DFT results

InMe3 adsorbed on Ge(100)-(2×1), with one OH and one H on each dimer, and every OH on the same side of the row (adsorbed without dissociation, 0.78/nm²) was studied in RPBE-D3//r2SCAN+rVV10 (remark: not checked against measurements; at best metastable, as a reacted form is lower in r2SCAN+rVV10), where its electronic adsorption energy ΔE_ads, exothermic negative equals -0.78 eV.